Computed values

| crystal | space group | system | theory | remark | result |
|---|---|---|---|---|---|
| AgMnBr3 | C2/m | neutral Ag vacancy, 30-atom cell | PBEsol+DMFT | - | largest paramagnetic-state d-shell local moment at long times 4.826 μB; largest equal-time local magnetic moment of any d shell 4.844 μB |
| Co3Fe (10-10) surface | P-3m1 | 4.2 Å slab | PBEsol+DMFT | - | largest paramagnetic-state d-shell local moment at long times 2.329 μB; largest equal-time local magnetic moment of any d shell 2.644 μB |
| Mo2Ge3 | C2/m | - | PBEsol+DMFT | - | largest paramagnetic-state d-shell local moment at long times 0.091 μB; largest equal-time local magnetic moment of any d shell 1.756 μB |
| CoPdO2 delafossite | - | - | PBEsol+DMFT | - | largest paramagnetic-state d-shell local moment at long times 0.088 μB; largest equal-time local magnetic moment of any d shell 1.028 μB |
| Mn4Pd5Ag | P4/mmm | - | PBEsol+DMFT | not the ground state | largest paramagnetic-state d-shell local moment at long times 4.018 μB; largest equal-time local magnetic moment of any d shell 4.095 μB |
| TiZrN | C2/m | - | PBEsol+DMFT | - | largest paramagnetic-state d-shell local moment at long times 0.115 μB; largest equal-time local magnetic moment of any d shell 1.497 μB; quasiparticle mass enhancement factor m*/m_b 1.096 |
| Y3RhAl3Sn2 | P-62m | (10-10) surface, 6.2 Å film | PBEsol+DMFT | - | largest paramagnetic-state d-shell local moment at long times 0.005 μB; largest equal-time local magnetic moment of any d shell 1.179 μB; quasiparticle mass enhancement factor m*/m_b 1.010 |
| Cu3Pd2Y2 (100) surface | C2/m | 13.3 Å slab | PBEsol+DMFT | - | largest paramagnetic-state d-shell local moment at long times 0.013 μB; largest equal-time local magnetic moment of any d shell 0.636 μB; quasiparticle mass enhancement factor m*/m_b 1.001 |
| Fe5CoPt4 | Pmmm | - | PBEsol+DMFT | - | largest paramagnetic-state d-shell local moment at long times 2.676 μB; largest equal-time local magnetic moment of any d shell 2.873 μB |
| NbV2TiO8 | Pm | point defect S_O (site 4 of 8), 1 in every 16 substituted | PBEsol+DMFT | - | largest paramagnetic-state d-shell local moment at long times 1.512 μB; largest equal-time local magnetic moment of any d shell 2.009 μB |
| PdLiRbF6 | P312 | - | PBEsol+DMFT | - | largest paramagnetic-state d-shell local moment at long times 0.011 μB; largest equal-time local magnetic moment of any d shell 1.002 μB |
| Mn2TaGe | P4/mmm | point defect Ga_Ge, Ga doping level: 25% | PBEsol+DMFT | - | largest paramagnetic-state d-shell local moment at long times 0.634 μB; largest equal-time local magnetic moment of any d shell 1.951 μB |